First-principles data

HSE06@PBE predicts that MgZnSe2 [R-3m] has a calculated minimum vertical band gap of 1.462 eV.